First-principles data

Task: estimate the RPBE//rev-vdW-DF2 result for the reaction O2* → 2 O* on Ru(0001) precovered with 5.9 O per nm² (1.02 nm² cell) (remark: no saddle, as the path falls straight to the products).
Answer: peak energy of the proposed reaction pathway with respect to the adsorbed reactant 0.01 eV and proposed-path E_max relative to infinitely separated product adsorbates 2.66 eV

Q: What does optB88-vdW//rev-vdW-DF2 give for the reaction Al(CH3)2Br* → Al(CH3)Br* + CH3* on Al-terminated Al3Ta(110) (remark: the same calculation in rev-vdW-DF2 missed its lab check; no saddle was found on the path; the top lies below the separated reactants or products)?
A: The peak energy of the proposed reaction pathway with respect to the adsorbed reactant is 0.01 eV and the barrier along the proposed path, relative to the gas-phase reactant is -1.51 eV.

Q: What does rev-vdW-DF2 give for the reaction SiHCH3* → SiCH3* + H* on Si-terminated hexagonal MoSi2(10-11) (remark: this method missed its lab check; no saddle was found on the path)?
A: The peak energy of the proposed reaction pathway with respect to the adsorbed reactant is 0.01 eV.

Q: What does RPBE//rev-vdW-DF2 give for the reaction SiCl3* → SiCl2* + Cl* on Si-terminated MnP-type RhSi(011) (axes b < a < c) (remark: no saddle, as the path falls straight to the products; the top lies below the separated reactants or products)?
A: The peak energy of the proposed reaction pathway with respect to the adsorbed reactant is -0.09 eV.

Task: estimate the r2SCAN+rVV10//rev-vdW-DF2 result for the reaction Mo(CH2CHCH2)Cp(CO)2* → MoCp(CO)2* + CH2CHCH2* on Mo(110) precovered with 1.7 (Cp) per nm² (supercell area of 1.75 nm²) (remark: the same calculation in rev-vdW-DF2 missed its lab check on clean surfaces' barriers; an adsorbed state may be short-lived; no saddle, as the path falls straight to the products).
Answer: peak energy of the proposed reaction pathway with respect to the adsorbed reactant 0.03 eV

Q: What does r2SCAN+rVV10//rev-vdW-DF2 give for surface decomposition of SiClI* to SiCl* + I* on the Si termination of NiSi2(111) (remark: the same calculation in rev-vdW-DF2 missed its lab check; no saddle, as the path falls straight to the products; the top lies below the separated reactants or products)?
A: The peak energy of the proposed reaction pathway with respect to the adsorbed reactant is -0.09 eV.

Q: What does r2SCAN+rVV10//rev-vdW-DF2 give for the reaction N2* → 2 N* on Sc/Si-terminated ScSi(010) (axes c < a < b) (remark: the same calculation in rev-vdW-DF2 missed its lab check; an earlier saddle may be higher; no saddle was found on the path)?
A: The peak energy of the proposed reaction pathway with respect to the adsorbed reactant is 0.07 eV and the barrier along the proposed path, relative to the gas-phase reactant is -0.66 eV.

Q: What does r2SCAN+rVV10//rev-vdW-DF2 give for the reaction AlCpI2* → AlCpI* + I* on Al/Co-terminated CoAl(110) (remark: the same calculation in rev-vdW-DF2 missed its lab check; a bond is so stretched that an adsorbate may be little more than its pieces; close to its periodic image, so may depend on the cell's size; the barrier may be far too high, as the path may not begin at the reactant's lowest pose; no saddle was found on the path; the slab's lower magnetic state isn't used)?
A: The peak energy of the proposed reaction pathway with respect to the adsorbed reactant is 0.58 eV.